## GdMgRuB6 (space group P2/m, no. 10)
Boltzmann equation in r²SCAN results
remark: without scattering by electrons or spins; metallic, and in good metals electrons carry most of the heat; the lattice part leaves out scattering by electrons, so may be too high
ratio of the best direction's lattice thermal conductivity to the worst's at 300 K by the Boltzmann equation in r2SCAN: 1.72
lattice thermal conductivity in its worst direction at 300 K by the Boltzmann equation in r2SCAN: 14.68 W/(m K)
mean lattice thermal conductivity in r2SCAN at 300 K: 19.0 W/(m K)

## Pa2Fe3Co (space group Cm)
r²SCAN results
bulk modulus: 122 GPa

## LaGaGeO5 (space group P-1, no. 2), (110) facet
r²SCAN results
surface energy: 0.5 J/m²

## HgTa3O7F3 (space group Amm2, no. 38)
HSE06 results
volume: 14 Å³ per atom